DFT results

- CsRbPtTe2 [#44]: r2SCAN+SOC valence-band spin splitting Δv 14 meV, linear spin-splitting coefficient for holes 0.34 eV Å, energy separation of the spin-split conduction bands 8 meV
- Ti3RuO8 [#71]: r2SCAN d ln M/d ln V 0.29, bulk modulus 241 GPa
- C4H13NO6P2Zn [#2]: r2SCAN+rVV10 N-site Vzz -0.81 ×10²¹ V/m², ηQ(N) 0.60, modulus of the nitrogen nuclear quadrupole coupling e²Qq/h 0.402 MHz, maximum nitrogen nuclear quadrupole resonance (NQR) frequency 0.362 MHz, Zn-site Vzz -3.57 ×10²¹ V/m², ηQ(Zn) 0.80
- Y3Ni8Al [R3m]: r2SCAN Ni–Ni nearest-neighbor distance 2.42 angstrom, closest Ni–Al contact distance 2.72 angstrom, closest Y–Ni contact distance 2.78 angstrom
- C30H28O4S4 [#2]: r2SCAN+rVV10 shifted to the HSE06 gap principal refractive index at 589 nm (25° from a) 1.73, real part of the refractive index at 589 nm with the electric field 33° off the b axis 1.93, refractive index at 589 nm at 15° to the c axis 2.07
- C14H18Fe [#2]: r2SCAN+rVV10 shifted to the HSE06 gap calculated absorption onset energy minus bandgap 0.37 eV, direct absorption edge (α = 10 μm⁻¹) 3.49 eV, optical absorption coefficient for vertical transitions at a wavelength of 589 nm 0.00 per μm, ideal solar cell efficiency for a 0.5 μm thick absorber with direct absorption only 2.1 %
- SrYCu2O5 [P4/mmm]: r2SCAN Pugh's ratio B/G 2.26, vl 6.29 km/s, transverse acoustic velocity 3.32 km/s, vm 3.71 km/s, Debye temperature θD 484 K, κL,min 1.4 W m⁻¹ K⁻¹
- Sc6SnSe3 [P21/m]: r2SCAN V/N 22.5 Å³/atom
- Ag5AuZn2 [#55]: r2SCAN L* 91, color coordinate a* 4, yellowness (b*) 9, CIE 1976 a,b chroma 9
- CaIrP [#198]: r2SCAN closest Ir–P contact distance 2.25 angstrom, closest Ca–P contact distance 3.00 angstrom
- V2Co2Pt [#127]: r2SCAN bulk modulus B 236 GPa
- RbGdMgTe3 [Cmcm]: r2SCAN+rVV10 Rb-site Vzz -0.23 ×10²¹ V/m², ηQ(Rb) 0.43, modulus of the rubidium nuclear quadrupole coupling e²Qq/h 0.743 MHz, maximum rubidium nuclear quadrupole resonance (NQR) frequency 0.383 MHz, Gd-site Vzz 6.94 ×10²¹ V/m², ηQ(Gd) 0.15